Computed values

formula, functional, remark, energy of the substitutional Sb above the most stable state of Sb there [eV], energy of the pair of substitutional Sb and a vacancy on Rh sites above the most stable state of Sb there [eV]
Sb lattice diffusion in face-centred cubic Rh, DFT-PBEsol, the same calculation in r2SCAN missed its lab check, 0.00, 1.60